| Crystal | Space group | Theory | Formation enthalpy [eV atom⁻¹] | measured |
|---|---|---|---|---|
| L10 PdHg | - | r2SCAN+rVV10 | -0.26 | formation enthalpy = -11.3 kcal/mol |
| tantalum molybdenum selenide (TaMoSe4) | Pm | r2SCAN+rVV10 | -0.83 | - |